DFT results

Y4CBiSb [Cmcm]; HSEsol+SOC; density of states within about 0.4 eV of the Fermi energy 0.625 states/eV per atom
Cd₃S₂Se [Cc]; hybrid DFT (HSE06); lattice constant a 12.69 Å; cell length b 7.327 Å; lattice constant c 8.076 Å; density 4.986 g/cm³; average nearest-neighbor distance 2.567 Å; angle between the a and c axes of the conventional cell 121.6 degrees
SrTa2O6 [C2/m]; MACE-MPA-0 (machine-learned potential); incompressibility 94 GPa
Ta₅As₂P₃ [P-6m2], arsenic-site silicon, 1 in 6; rev-vdW-DF2 (remark: doubtful: it includes the strain energy of another functional's geometry); substitution energy 0.90 eV